Computed values

Crystal, Method, Remark, Migration energy of the S–vacancy pair on Rh sites along [1-10] [eV], Migration energy of the S–vacancy pair on Rh sites along [11-1] [eV], S interstitial(cy) migration barrier along [1-10] [eV], S interstitial(cy) migration barrier along [11-1] [eV]
S diffusion along the Σ3 (112)[1-10] symmetric tilt grain boundary in fcc Rh, RPBE, the same calculation in r2SCAN missed its lab check, 0.69, 0.93, 0.71, 2.52